Computed values

LAK gives P2Se3 [P21/c] (on the lattice of As2Se3) a calculated energy gap of 1.77 eV.

HSE03 predicts that Ag2Bi2S3Te3 [Cm] has a calculated energy gap of 0.23 eV.